First-principles data

DFT-r2SCAN gives GdLuGa2Al4 in P4/mmm a modulus of elasticity in shear of 60.4 GPa and an elastic modulus of 145 GPa.